Simulation summary

wurtzite InN (space group P63mc), vacancy on N's site, charge +1, no free-carrier scattering, averaged over directions by HSE06 (partly with r²SCAN force constants) + T-matrix and Boltzmann transport (remark: the same calculation in r2SCAN missed its lab check on dopants that give free carriers; the defect's scattering is probably a little low; a lower structure may have been missed; this charge state may not be the stable one) => lattice thermal conductivity at 300 K (1e17 defects/cm³) 132 W/(m K), lattice thermal conductivity at 300 K (1e18 defects/cm³) 126 W/(m K), lattice thermal conductivity at 300 K (1e19 defects/cm³) 95.8 W/(m K), lattice thermal conductivity at 300 K (1e20 defects/cm³) 44.4 W/(m K), lattice thermal conductivity at 300 K (1e21 defects/cm³) 15.5 W/(m K)
Ru (space group P63/mmc), adsorbed atomic I on the (0001) surface, unreconstructed, with the A step (close-packed, with a square microfacet), on the vicinal (01-19) surface with terraces 10.5 Å wide on average, between A and B steps in turn, one I per 8.1 Å of step, with I at the step, bonded to 2 Ru of the step's edge, 2 Ru of the step's foot and 1 Ru of the terrace by GGA-PBEsol (remark: converged only to about 0.04 eV) => change in the work function from the clean surface's -0.14 eV
HfZrO4 (space group Pc), N on O's site, on the O site with 2 Hf + 1 Zr neighbours at a mean 2.11 Å, net spin 1 μB at charge +2 and 0 μB at charge +1, in a metastable form at charge +1 by HSE (remark: such energies were too low in their lab check) => vertical emission energy if radiative (electron capture at charge +2) 2.23 eV, vertical photoionization energy (electron release from charge +1) 4.71 eV
Co(CH2CHCH2)(CO)3* ⟶ Co(CO)3* + CH2CHCH2* on Co/Si-terminated CoSi(100) with a N(CH3)2 areal density of 2.6 per nm², surface cell area 1.56 nm² by harmonic transition-state theory on RPBE//rev-vdW-DF2 (remark: an adsorbed state may be short-lived; the path may rise further; only an estimate, as no saddle converged; may be too fast, as any rise to the separated fragments isn't counted; further bonds break past the saddle; the reactant is unbound in this method, so this means little) => log10 of the forward rate constant in s⁻¹ (200 °C) 9.5, log10 of the forward rate constant in s⁻¹ (300 °C) 10.2, log10 of the forward rate constant in s⁻¹ (400 °C) 10.8